Calculated properties

LAK on r2SCAN geometries run on amorphous InGaZnO4 with a low mass density of 5.53 g cm⁻³, Ga atom (bonded to 5 O; 3.24 Å from the defect) at interstitial H (charge -1; as a hydroxyl; nearest metals In at 2.5 Å, In at 2.7 Å, Ga at 2.9 Å, In at 3.0 Å and Ga at 3.0 Å) (remark: such values missed their lab check; a learned potential made the glass; it may ionize in a larger cell; metals trap two of the electrons, and in HSE06 such forms are almost never as stable as charge +1; the sign means little, as η is near 1) finished: ⁷¹Ga C_Q = 6.0 MHz
LAK on r2SCAN geometries run on non-crystalline Ga2O3, Ga atom (bonded to 5 O at 1.89 to 1.99 Å), defect-free, quenched sample 3 (remark: such values missed their lab check; a learned potential made the glass) finished: ⁷¹Ga C_Q = 30.2 MHz